Bi2SnGa2 [P4/mbm]
functional: r²SCAN+rVV10
Ga 4s PDOS per atom integrated over occupied states: 1.5
EF-referenced center of mass of the occupied Ga 4s partial DOS: -5.16 eV
Ga 4p PDOS per atom integrated over occupied states: 1.7
Sn 5s PDOS per atom integrated over occupied states: 1.7
EF-referenced center of mass of the occupied Sn 5s partial DOS: -6.64 eV
Sn 5p PDOS per atom integrated over occupied states: 2.3

Ag2RhLa8 [C2/m]
functional: DFT (r2SCAN)
Ag 4d PDOS per atom integrated over occupied states: 9.7
EF-referenced center of mass of the occupied Ag 4d partial DOS: -5.09 eV

Al6Ag [R-3]
functional: DFT (r2SCAN)
real dielectric function ε1(633 nm): -33
Im(ε) at 633 nm: 33

Sn4Fe2Y3 [P-1]
functional: DFT (r2SCAN)
maximum integrated spin magnetization within an atomic sphere: 2.72 μB

AlNiNaF6 [P42nm]
functional: r²SCAN+U
E above hull: 27 meV atom⁻¹
calculated density: 3.69 g/cc

ordered Ba0.75Sr0.25Pt2 [R3m]
functional: DFT (r2SCAN)
electric field gradient Vzz at Sr: 0.01 ×10²¹ V/m²

Y2Ni4GeP3 [P4mm]
functional: DFT (r2SCAN)
average Bader charge of Y: 1.73 e
average Bader charge of Ni: -0.12 e
average Bader charge of Ge: -0.40 e
average Bader charge of P: -0.85 e

RuLa2N3 [Immm]
functional: DFT (r2SCAN)
average volume of lanthanum atoms by Bader partitioning: 18.7 Å³
average volume of ruthenium atoms by Bader partitioning: 15.8 Å³
average volume of nitrogen atoms by Bader partitioning: 13.3 Å³